Computed values

PET-MAD-S 1.6 (machine-learned potential) predicts that a CsMo3S3(0001) slab (space group P63/m) (slab thickness = 4.4 Å) has a surface energy of 0.88 J/m². HSE12s gives an AlRu6Ti5(001) slab (space group Immm) (slab thickness = 6.4 Å) (remark: doubtful: it includes the strain energy of another functional's geometry) a surface energy of 3.30 J/m². LDA gives a beta-Si2U(11-20) slab (space group P6/mmm) (slab thickness = 8.0 Å) (remark: doubtful: it includes the strain energy of another functional's geometry) a surface energy of 1.62 J/m². r²SCAN gives an AgNbZr2(110) slab (space group P4/mmm) (slab thickness = 7.2 Å) a surface energy of 1.78 J/m². r²SCAN predicts that a Cu2InMg(110) slab (space group Fm-3m) (slab thickness = 8.9 Å) has a surface energy of 0.89 J/m². PET-OMat-S (machine-learned potential) gives a MoPt4(100) slab (space group I4/m) (slab thickness = 9.3 Å) a surface energy of 2.40 J/m². SCAN+rVV10 gives a Bi2LaPd(100) slab (space group P4/nmm) (slab thickness = 9.3 Å) (remark: doubtful: it includes the strain energy of another functional's geometry) a surface energy of 0.91 J/m². Experiment gives CaCO3 (R-3c) a surface energy of 0.23 J/m² (experimental). HISS gives the (001) surface of CaCO3-IIIb (space group P-1) (12.4 Å film) (remark: doubtful: it includes the strain energy of another functional's geometry) a surface energy of 0.44 J/m². r²SCAN predicts that a zircon-type O4TmV(110) slab (slab thickness = 5.0 Å) has a surface energy of 0.92 J/m². TPSS predicts that the (001) surface of wolframite InTaO4 (space group P2/c) (7.8 Å film) (remark: doubtful: it includes the strain energy of another functional's geometry) has a surface energy of 1.36 J/m². rev-vdW-DF2 gives a KO3Ta(11-20) slab (space group R-3) (slab thickness = 10.9 Å) (remark: doubtful: it includes the strain energy of another functional's geometry) a surface energy of 0.66 J/m². GGA-PBEsol gives a BaCaPb(101) slab (space group P4/nmm) (slab thickness = 4.4 Å) a surface energy of 0.53 J/m². LDA gives the (101) surface of BaPt2Al2 (space group I4/mmm) (8.0 Å film) (remark: doubtful: it includes the strain energy of another functional's geometry) a surface energy of 1.17 J/m². HSE gives an Al5CuIrNi3(110) slab (space group P4mm) (slab thickness = 8.2 Å) (remark: doubtful: it includes the strain energy of another functional's geometry) a surface energy of 1.70 J/m². HSE gives an AgMgZr(100) slab (space group P4/nmm) (slab thickness = 11.5 Å) (remark: doubtful: it includes the strain energy of another functional's geometry) a surface energy of 1.41 J/m². r²SCAN+SOC predicts that a Cu4Pt7(010) slab (space group P-1) (slab thickness = 13.8 Å) (remark: doubtful: it includes the strain energy of another functional's geometry) has a surface energy of 2.02 J/m². PET-OMat-S (machine-learned potential) gives the (001) surface of Co3PtNi2 (space group I41/amd) (15.8 Å film) a surface energy of 2.51 J/m². r²SCAN+D3(BJ)-ATM gives an orthorhombic LaO3Ti(100) slab (space group Pnma) (slab thickness = 5.6 Å) a surface energy of 1.43 J/m². WC gives the (010) surface of Cd2ZnTe3 (space group Cc) (6.7 Å film) (remark: doubtful: it includes the strain energy of another functional's geometry) a surface energy of 0.33 J/m². PET-OMat-S (machine-learned potential) predicts that the (100) surface of Cs2HgSnTe4 (space group I-42m) (13.5 Å film) has a surface energy of 0.11 J/m². PET-OMat-S (machine-learned potential) predicts that the (010) surface of LaYFe2CGe2 (space group Cm) (10.0 Å film) has a surface energy of 1.61 J/m². In the lab, ZnTe (F-43m) shows a surface energy of 0.56 J/m² ((110) face, fracture energy, fracture experiments). HSE gives the (010) surface of ZnTe (space group Pmmn) (13.2 Å film) (remark: doubtful: it includes the strain energy of another functional's geometry) a surface energy of 0.12 J/m². SevenNet-0 (machine-learned potential) predicts that a Mo6NbTaTi(100) slab (space group Fmm2) (slab thickness = 9.1 Å) has a surface energy of 2.28 J/m². r²SCAN+SOC gives a Mn5Nb4Ta(101) slab (space group P4/mmm) (slab thickness = 11.9 Å) (remark: doubtful: it includes the strain energy of another functional's geometry) a surface energy of 3.47 J/m². GGA-PBEsol gives a FGaMoO4(100) slab (space group P4/nmm) (slab thickness = 10.2 Å) a surface energy of 0.44 J/m². HSE gives a C4Hf2SiTi(11-20) slab (space group P3m1) (slab thickness = 5.1 Å) a surface energy of 1.82 J/m². r²SCAN predicts that a CuFeO3SSr2(100) slab (space group P4/nmm) (slab thickness = 5.8 Å) has a surface energy of 0.94 J/m². r²SCAN predicts that an AgAlCu(010) slab (space group P21/m) (slab thickness = 11.0 Å) has a surface energy of 1.05 J/m². vdW-DF3-opt1 gives the (010) surface of SrPdNiGa5 (space group Imm2) (17.8 Å film) (remark: doubtful: it includes the strain energy of another functional's geometry) a surface energy of 1.18 J/m². r²SCAN gives a C5Hf4Zr(110) slab (space group I4/mmm) (slab thickness = 9.2 Å) a surface energy of 1.86 J/m². r²SCAN gives a CoFe4Si(101) slab (space group P4/mmm) (slab thickness = 10.6 Å) a surface energy of 2.40 J/m². rev-vdW-DF2 gives the (001) surface of AgCuAu2Sn2 (space group Immm) (20.3 Å film) a surface energy of 0.69 J/m².